DFT results

When the (11-20) NiAgCu$_{2}$ surface (#160) (d$_{slab}$ = 7.9 Å) is calculated with DFT-LDA, the workfunction is 4.45 eV.

When Ga substituting for Si in a sheet of SiS$_{2}$ (4.17% Ga doping) is calculated with GGA-PBEsol, the workfunction is 6.30 eV.

We ran DFT-LDA on the (100) Ti$_{2}$Pt$_{3}$Zn surface (#12) (d$_{slab}$ = 12.3 Å) and found that its workfunction is 3.96 eV.

We ran rMS-RPBEl on the (110) Ti$_{3}$Ir surface (#225) (d$_{slab}$ = 4.4 Å) and found that its workfunction is 3.93 eV.

When the (010) surface of AgTeI (C2/m) (8.4 Å film) is calculated with GGA-PBEsol, the workfunction is 5.18 eV.

We ran r2SCAN+D3(BJ)-ATM+SOC on the (10-10) surface of BaIrGa2 (P63/mmc) (3.7 Å film) (remark: doubtful) and found that its workfunction is 3.18 eV.

When the (110) MnNi$_{3}$Ga surface (#15) (d$_{slab}$ = 7.8 Å) is calculated with GGA-PBEsol, the workfunction is 4.62 eV.

When a (110) film of Y2ZnIn (about 8 Å thick, with Ga for the outermost In) is calculated with GGA-PBEsol, the workfunction is 3.62 eV.

When the (101) FeIr$_{3}$Ga$_{2}$ surface (#123) (d$_{slab}$ = 8.5 Å) is calculated with HSE, the workfunction is 4.23 eV.

When a thin film exposing the (110) face of Ti$_{3}$RhPt$_{2}$ (approximately 8 Å in thickness, {110}-oriented in the parent tetragonal frame, nickel in place of the outermost platinum) is calculated with HISS, the workfunction is 4.05 eV.

When the (101) NbPd surface (#123) (d$_{slab}$ = 11.5 Å) is calculated with GGA-PBEsol, the workfunction is 4.74 eV.

We ran DFT-LDA on a thin film exposing the (10-11) face of AlB$_{2}$ (about 10 Å thick, with indium in place of the outermost aluminum) (remark: doubtful) and found that its workfunction is 3.66 eV.

We ran DFT-LDA on the (100) La$_{2}$ScGe$_{2}$ surface (#127) (d$_{slab}$ = 7.5 Å) and found that its workfunction is 2.76 eV.

When the (001) surface of NbVSi (Pnma) (7.9 Å film) is calculated with r²SCAN, the workfunction is 4.24 eV.

We ran optB88-vdW on the (001) TiSi2-type TiGe$_{2}$ surface (d$_{slab}$ = 10.9 Å) and found that its workfunction is 4.37 eV.

We ran SG4 on the (001) Nb$_{4}$O$_{5}$ surface (#137) (d$_{slab}$ = 4.8 Å) and found that its workfunction is 3.89 eV.